Calculated properties

HSE06 gives S on O's site next to Si on Hf's site in monoclinic HfO2 (space group P21/c) (charge +1, spin 1/2, on the O site with 4 Hf at a mean 2.20 Å, about C1 symmetry, nucleus: O with 3 Hf at 2.04 to 2.18 Å, 2.74 Å from the atom with the most spin) (remark: this charge is never the stable one) an isotropic part of the ¹⁷O hyperfine tensor of -5.03 MHz, a ¹⁷O dipolar hyperfine coupling T (A∥ = a_iso + 2T) of -1.83 MHz, a ¹⁷O NQCC of 1.03 MHz, an asymmetry parameter η of 0.84, an integrated spin magnetization in the atom's Voronoi volume of 0.011 electrons and a l = 0 projected spin population in the atom's PAW sphere of 0.001 electrons.
DD-PBE0 on HSE06 geometries gives Al-site Cd (Cd(Al)) in α-alumina (space group #167) (charge +1, spin 1, about C3 symmetry, nucleus: O with 4 Al at 1.86 to 1.98 Å, 2.6 Å from the atom with the most spin, mean of 3 alike) an isotropic part of the ¹⁷O hyperfine tensor of -2.53 MHz, a ¹⁷O dipolar hyperfine coupling T (A∥ = a_iso + 2T) of -2.88 MHz, a ¹⁷O NQCC of 2.02 MHz and an integrated spin magnetization in the atom's Voronoi volume of 0.031 electrons.